First-principles data

LDA (VWN) predicts that ordered HgTe0.5Se0.5 (space group Pmn2_1) (remark: doubtful: it includes the strain energy of another functional's geometry) has a formation energy referenced to the Pnma phases of HgSe and HgTe of 8.574 meV atom⁻¹.